First-principles data

With vdW-DF-cx, we obtain for MgCd2ZnSe4 (space group Pmm2, no. 25) a hole mass (harmonic mean over directions) of 0.281 m_e.
With hybrid DFT (HSE06), we obtain for Mg2Zn4S5Te (space group P3, no. 143) a hole mass (harmonic mean over directions) of 0.485 m_e, a shear modulus (Hill average) of 26.17 GPa, a Young's modulus (Hill average) of 69.03 GPa, an elastic constant C11 of 102.4 GPa, an elastic constant C12 of 50.10 GPa and an elastic constant C13 of 39.83 GPa.
Calculations on Sb4O2S2TeSe (space group Cm) with HSE06+D3(BJ) yield a hole mass (harmonic mean over directions) of 0.289 m_e, a shear modulus (Hill average) of 25.44 GPa, a Young's modulus (Hill average) of 61.30 GPa, a highest zone-centre vibration of the computed cell of 607.7 cm⁻¹, an energy of mixing from Sb2OSSe and Sb2OSTe in the C2/m structure of 3.308 meV/atom and a Poisson's ratio (Hill average) of 0.205.
With TASK, we obtain for ordered Sn0.5Ge0.5S2 (space group P-42c, no. 112) a hole mass (harmonic mean over directions) of 2.046 m_e.
With N12, we obtain for Sn2CdS2Se (space group P3m1, no. 156) a hole mass (harmonic mean over directions) of 0.333 m_e.
With DFT (PBEsol), we obtain for BaSrMgSb2 (space group Cmc21, no. 36) a hole mass (harmonic mean over directions) of 0.333 m_e, a shear modulus (Hill average) of 19.37 GPa, a Young's modulus (Hill average) of 48.37 GPa, a Poisson's ratio (Hill average) of 0.249 and a longitudinal speed of sound in a polycrystal of 3.498 km/s.
Calculations on Mg2Pb2SeTe3 (space group P-4m2, no. 115) with DFT (PBEsol) yield a hole mass (harmonic mean over directions) of 0.900 m_e.
Calculations on NaLi2N9 (space group C2/m) with optPBE-vdW yield a hole mass (harmonic mean over directions) of 2.152 m_e, a highest zone-centre vibration of the computed cell of 2196 cm⁻¹ and an energy of mixing from LiN3 and NaN3 in the C2/m structure of 7.675 meV/atom.